- bare TiN(100), reaction HfCp(OMe)3 → C8H13HfO3* + H* (by C-H scission, with the H going to the surface's N; HfCp(OMe)3 = (cyclopentadienyl)trimethoxohafnium), 1.16 nm² cell: optB88-vdW//r²SCAN+rVV10 (remark: not checked against measurements) reaction energy (from the separated reactants to the adsorbed products) -1.97 eV
- dissociation of adsorbed NH2 into adsorbed NH and H on Ru(10-15): rev-vdW-DF2 (remark: not checked against measurements) reaction energy (each species adsorbed separately) -0.06 eV
- decomposition of surface-bound BHOC(CH3)(CHC(CH3)(O)) to adsorbed acetylacetonate and adsorbed BH on molybdenum (321), acac: acetylacetonate: optB88-vdW//rev-vdW-DF2 (remark: not checked against measurements) reaction energy (each species adsorbed separately) -0.34 eV
- the reaction Al(CH3)3* → Al(CH3)2* + CH3* on Al/Rh-terminated RhAl(110): RPBE//rev-vdW-DF2 (remark: this method puts whole depositions too far uphill) reaction energy (each species adsorbed separately) -0.05 eV
- reaction Rh(acac)* → Rh(CH3C(O)CHC(CH2)O)* + H* on Rh(111), acac: acetylacetonate: rev-vdW-DF2 (remark: this method puts whole depositions too far uphill) reaction energy (each species adsorbed separately) -0.53 eV
- the reaction SiI3CH2CHCH2* → CH2CHCH2* + SiI3* on Co/Si-terminated CoSi(100): rev-vdW-DF2 (remark: not checked against measurements) reaction energy (each species adsorbed separately) -1.25 eV
- reaction TaCp(CO)4* → TaCp(CO)3* + CO* on Al-terminated Al3Ta(110): r²SCAN+rVV10//rev-vdW-DF2 (remark: this method puts whole depositions too far uphill) reaction energy (each species adsorbed separately) -1.11 eV
- carbon-bridged OSG (SiCOH) with bridging CH2:O = 1:3 (model Si32C16O48H32), reaction Si-C + HCl → Si-Cl + H-C of one molecule with one Si-C bond, one representative site, d(Si–C) = 1.85 Å, attacked Si bound to 2 O + 2 C, leaving C to 2 H + 2 Si, ∠Si–C–X = 110°, 110°, 111°: r²SCAN+rVV10 (remark: this method missed its lab check on reaction energies; the glass is a bond-switching model) reaction energy (from the free gas and the empty glass, negative if favourable) -0.10 eV
- scission of BBB* into B2* and B* on the (011) face of IrSi terminated by Si (axes b < a < c): rev-vdW-DF2 (remark: not checked against measurements) reaction energy (each species adsorbed separately) 0.30 eV
- bare W(110), reaction CH3O3S* + H2O → MeSO3H + OH* at a full inhibitor layer of methanesulfonic acid (bound by MeSO3H → CH3SO3* + ½ H2; 6.1 per nm²), 1.48 nm² cell: RPBE//r²SCAN+rVV10 (remark: r2SCAN+rVV10 missed its lab check on layers' densities and losses) reaction energy (from the separated reactants to the adsorbed products) 1.03 eV, reaction energy (from the separated reactants to the separated products) -1.07 eV, desorption energy of the gaseous product -2.09 eV
- reaction CH2C* → CH2* + C* on Mo/Si-terminated tetragonal MoSi2(110): RPBE//rev-vdW-DF2 (remark: not checked against measurements) reaction energy (each species adsorbed separately) 0.62 eV
- germanium monolayer on silicon (001)-(2×1), hydrogen-passivated away from the reaction site, reaction GeH2* → Ge* + H2(g) (elimination from an adsorbed fragment; the group's H leaves with one of its own H atoms) bridging neighbouring atoms of two dimers in one row (Ge and Ge), cell cross-section 2.36 nm² parallel to the surface: rev-vdW-DF2//r²SCAN+rVV10 (remark: not checked against measurements) reaction energy (to the separated products) 0.30 eV, reaction energy (to the adsorbed products, before desorption) 0.27 eV, desorption energy of the gaseous product 0.03 eV